Formula; Space group; Theory; Remark; net magnetic moment μ [μ_B/atom]
BaCdO2; P3121; DFT (r2SCAN); -; 0.00
Al2VTe4; Cmmm; r2SCAN+rVV10; -; 0.00
CsK2Bi2ScO6; P-3; DFT (r2SCAN); -; 0.00
ZrN; P63/mmc; DFT (r2SCAN); -; 0.00
MnFe14Ge; Cmmm; DFT (r2SCAN); -; 2.46
anatase TiO2; I41/amd; hybrid DFT (HSE06); -; 0.00
Hf4Ti2Ta6Re3Au4; Cmmm; DFT (PBEsol); -; 0.00
orthorhombic perovskite BaPuO3; -; r2SCAN+rVV10; the magnetic order is undecided; 0.00